Computed values

formula & symmetry & case & theory & remark & surface formation energy [J m-2] \\
\hline
Pb$_{3}$Sn$_{2}$Se$_{5}$ (lead tin selenide) & Immm & (010) surface plane, 9.1 Å thick film & GAM & doubtful: it includes the strain energy of another functional's geometry & 0.15 \\
VIrGa & P-62m & (10-10) surface, 12.4 Å film & DFT-r2SCAN & doubtful: the cells may be in different spin or electronic states, so their differences needn't come from the stated change & 2.51 \\
PbCO$_{2}$Cl & C2/m & (110) surface plane, 4.1 Å thick film & BLYP & doubtful: it includes the strain energy of another functional's geometry & 0.02 \\
Ag$_{2}$PdSnF$_{8}$ (silver palladium tin fluoride) & P$\bar{1}$ & (110) surface plane, 7.5 Å thick film & vdW-DF-cx & doubtful: it includes the strain energy of another functional's geometry & 0.26 \\
CsGaP (cesium gallium phosphide) & Immm & (100) surface plane, 5.8 Å thick film & DFT-PBEsol & - & 0.69 \\
BiSO & I4/mmm & (100) surface plane, 3.9 Å thick film & HSEsol+SOC & doubtful: it includes the strain energy of another functional's geometry & 0.33 \\
Ir-Rh-Pt compound IrRh$_{2}$Pt & P4/mmm & (110) surface plane, 9.6 Å thick film & r²SCAN+SOC & - & 2.66 \\
ScSeS & C2/m & (110) surface, 14.5 Å film & PET-OMAD-S (machine-learned potential) & - & 0.69 \\
Fe-Pd-Au compound FePd$_{2}$Au & P4/mmm & (110) surface plane, 3.9 Å thick film & PBEsol+SOC & - & 1.82 \\
BiAs$_{3}$ (bismuth arsenide) & R$\bar{3}$m & (0001) surface plane, 11.0 Å thick film & DFT (LDA) & doubtful: it includes the strain energy of another functional's geometry & 0.33 \\
Co-Ni-Cu compound CoNi$_{5}$Cu$_{4}$ & P4/mmm & (110) surface plane, 3.5 Å thick film & MACE-MPA-0 (machine-learned potential) & - & 1.89 \\
CaAg2SnS4 & I-42m & (100) surface, 6.1 Å film & MACE-MPA-0+D3(BJ) (machine-learned potential) & - & 0.74 \\
PtPd2Te3Se3 & P3m1 & (11-20) surface, 5.9 Å film & DFT-r2SCAN & - & 0.69 \\
Pt2GaSi & P21/m & (001) surface, 18.7 Å film & DFT-PBEsol & - & 1.50 \\
Pt-Cu-In compound Pt$_{2}$CuIn & I4/mmm & (100) surface plane, 8.1 Å thick film & r²SCAN+SOC & - & 1.66 \\
K$_{2}$PdF$_{4}$ (potassium palladium fluoride) & C2/m & (110) surface plane, 5.0 Å thick film & DFT-HSE06 & - & 0.30 \\